DFT results

SCAN+rVV10 run on MgZnCd2S2Se2 (space group Pm) finished: formation energy = -0.93 eV per atom